Computed values

Task: estimate the DD-PBE0 on HSE06 geometries result for a zirconium atom occupying an aluminum lattice site next to a titanium atom occupying an aluminum lattice site in wurtzite AlN (charge -1, spin 1/2, about Cs symmetry, nucleus: Al with 4 N at 1.85 to 1.91 Å, 4.08 Å from the atom with the most spin, mean of 2 alike) (remark: the ground state is unsure).
Answer: ²⁷Al quadrupolar coupling constant -2.65 MHz and atomic spin population (Voronoi partitioning) 0.024 electrons

Task: estimate the DD-PBE0 on HSE06 geometries result for a calcium atom occupying an aluminum lattice site in alpha-Al2O3 (charge 0, spin 1/2, about C1 symmetry, nucleus: Al with 6 O at 1.80 to 2.15 Å, 1.86 Å from the atom with the most spin).
Answer: ²⁷Al quadrupolar coupling constant -6.48 MHz and atomic spin population (Voronoi partitioning) -0.008 electrons